{"compound": "rhombohedral Ba4HfRu3O12", "space_group": "R-3m, no. 166", "system": "(10-11) surface, top layer a half-occupied layer of Hf, then Ba, from the bulk band edges", "method": "DFT-r2SCAN", "E_vac − E_CBM [eV]": 3.3}
{"compound": "monoclinic CuAlTeS", "space_group": "Cc, no. 9", "system": "(010) surface, top layer Cu, then TeS, from the bulk band edges", "method": "DFT-r2SCAN", "E_vac − E_CBM [eV]": 3.5}
{"compound": "cubic Ba2InSbO6", "space_group": "Fm-3m, no. 225", "system": "(100) surface, top layer O, then 2 Ba, from the bulk band edges", "method": "DFT-r2SCAN", "E_vac − E_CBM [eV]": 2.5}
{"compound": "ScRhZn4", "space_group": "F-43m", "system": "(100) surface, ending in half a plane of Rh over 2 Zn, from the bulk band edges", "method": "DFT-HSE06", "E_vac − E_CBM [eV]": 3.7}
{"compound": "monoclinic AgAlTeSe", "space_group": "Cc, no. 9", "system": "(110) surface, top layer Ag, then Te and Ag, from the bulk band edges", "method": "DFT-HSE06", "E_vac − E_CBM [eV]": 3.5}
{"compound": "monoclinic Zn2MnTe3", "space_group": "Cc, no. 9", "system": "(010) surface, top layer ZnMnTe2, then Zn2Te2, from the bulk band edges", "method": "r2SCAN+rVV10", "E_vac − E_CBM [eV]": 3.6}
{"compound": "CuMoO4-III", "system": "(101) surface, top layer O, then O, from the bulk band edges", "method": "DFT-r2SCAN", "E_vac − E_CBM [eV]": 6.7}
{"compound": "trigonal BaSr2MgSi2O8", "space_group": "P-3m1, no. 164", "system": "(0001) surface, top layer a half-occupied layer of BaO2, then Si, from the bulk band edges", "method": "DFT-r2SCAN", "E_vac − E_CBM [eV]": 0.1}
{"compound": "monoclinic Ag2CdGeTeSe3", "space_group": "Cm, no. 8", "system": "(111) surface, top layer Ag, then Se and Cd, from the bulk band edges", "method": "r2SCAN+rVV10", "E_vac − E_CBM [eV]": 5.1}
{"compound": "orthorhombic Li2MnSiO4", "space_group": "Pmn21, no. 31", "system": "(010) surface, top layer Li2O2, then MnSiO, from the bulk band edges", "method": "r2SCAN+U", "E_vac − E_CBM [eV]": 1.4}
{"compound": "BaCaV2O7", "space_group": "Pnma", "system": "(101) surface, ending in half a plane of O over O, VO, O, BaVO2, half a plane of O and O, from the bulk band edges", "method": "DFT-r2SCAN", "E_vac − E_CBM [eV]": 4.8}
{"compound": "monoclinic CH3NH3AsO2·H2O", "space_group": "P21, no. 4", "system": "(101) surface, top layer a half-occupied layer of H, then 2 H, N (out of HN) and C, from the bulk band edges", "method": "DFT-HSE06", "E_vac − E_CBM [eV]": 0.0}
{"compound": "SbSe2", "space_group": "C2/m", "system": "(11-2) surface, ending in SbSe2 over SbSe2, from the bulk band edges", "method": "r2SCAN+rVV10", "E_vac − E_CBM [eV]": 4.4}
{"compound": "Y2ScN3", "space_group": "Immm", "system": "(101) surface, ending in YN over ScN, from the bulk band edges", "method": "DFT-HSE06", "E_vac − E_CBM [eV]": 2.6}
{"compound": "triclinic Rb4Fe2S5", "space_group": "P-1, no. 2", "system": "(110) surface, top layer Rb, then 2 Rb, from the bulk band edges", "method": "r2SCAN+rVV10", "E_vac − E_CBM [eV]": 2.3}
{"compound": "trigonal SiC", "space_group": "P3m1, no. 156", "system": "(11-20) surface, top layer SiC, then SiC, from the bulk band edges", "measured": "SiC (4H, P63mc): electron affinity = 3.1 eV", "method": "DFT-HSE06", "E_vac − E_CBM [eV]": 3.8}
{"compound": "orthorhombic Ag3TaTe2Se2", "space_group": "Cmm2, no. 35", "system": "(100) surface, top layer Te, then a half-occupied layer of Ag and AgTaSe2, from the bulk band edges", "method": "r2SCAN+rVV10", "E_vac − E_CBM [eV]": 4.2}
{"compound": "monoclinic BaIn2O4", "space_group": "P21/c, no. 14", "system": "(100) surface, top layer O, then BaIn, from the bulk band edges", "method": "DFT-r2SCAN", "E_vac − E_CBM [eV]": 3.6}
{"compound": "orthorhombic RbF·H2O", "space_group": "Pnma, no. 62", "system": "(101) surface, top layer F, then RbH2, from the bulk band edges", "method": "DFT-r2SCAN", "E_vac − E_CBM [eV]": 1.1}
{"compound": "tetragonal Sr2CuWO6", "space_group": "I4/m, no. 87", "system": "(001) surface, top layer CuWO4, then O, from the bulk band edges", "method": "DFT-r2SCAN", "E_vac − E_CBM [eV]": 4.5}
{"compound": "LiGeTaO5", "space_group": "C2/c", "system": "(110) surface, ending in Ge over LiO2, from the bulk band edges", "method": "DFT-HSE06", "E_vac − E_CBM [eV]": 3.0}
{"compound": "LaYTe3", "space_group": "Cmcm", "system": "(001) surface, ending in half a plane of LaTe over Te, from the bulk band edges", "method": "r2SCAN+rVV10", "E_vac − E_CBM [eV]": 4.3}
{"compound": "monoclinic AgSbSO2F6", "space_group": "P21/c, no. 14", "system": "(010) surface, top layer O (out of SO), then F, O, S (out of SO), 2 F, Ag (out of AgSb), Sb (out of AgSb), 2 F, O (out of SO), F, F, F, O, S (out of SO) and 2 F, from the bulk band edges", "method": "DFT-r2SCAN", "E_vac − E_CBM [eV]": 5.7}
{"compound": "monoclinic CsOH·3H2O", "space_group": "P21/c, no. 14", "system": "(100) surface, top layer 2 H, then 2 O, from the bulk band edges", "method": "r2SCAN+rVV10", "E_vac − E_CBM [eV]": 1.2}
{"compound": "cubic Mg3NiO4", "space_group": "Pm-3m, no. 221", "system": "(100) surface, top layer MgNiO2, then Mg2O2, from the bulk band edges", "method": "r2SCAN+U", "E_vac − E_CBM [eV]": 1.5}
{"compound": "monoclinic Ge2SiO6", "space_group": "C2/c, no. 15", "system": "(100) surface, top layer a half-occupied layer of Ge2O2, then 2 O, from the bulk band edges", "method": "DFT-HSE06", "E_vac − E_CBM [eV]": 3.0}
{"compound": "triclinic YSc3(BO3)4", "space_group": "P-1, no. 2", "system": "(010) surface, top layer O, then O and Sc2B2O2, from the bulk band edges", "method": "DFT-r2SCAN", "E_vac − E_CBM [eV]": 2.7}
{"compound": "monoclinic Ca2Sn3O8", "space_group": "C2/m, no. 12", "system": "(100) surface, top layer Ca, then 4 O, from the bulk band edges", "method": "DFT-HSE06", "E_vac − E_CBM [eV]": 0.9}
{"compound": "monoclinic LaCuTeS", "space_group": "P21/c, no. 14", "system": "(11-1) surface, top layer Te, then Cu, from the bulk band edges", "method": "DFT-HSE06", "E_vac − E_CBM [eV]": 4.0}
{"compound": "vivianite (Fe3(PO4)2·8H2O)", "system": "(010) surface, top layer 2 H, then 2 O and 2 H, from the bulk band edges", "method": "DFT-HSE06", "E_vac − E_CBM [eV]": 0.6}
{"compound": "Sn7GeO16", "space_group": "Immm", "system": "(010) surface, ending in 4 O over Sn7GeO8, from the bulk band edges", "method": "DFT-r2SCAN", "E_vac − E_CBM [eV]": 6.3}
{"compound": "Fe2GeO5", "space_group": "P-1", "system": "(010) surface, ending in Fe2O4 over FeGe2O4, from the bulk band edges", "method": "r2SCAN+U", "E_vac − E_CBM [eV]": 4.4}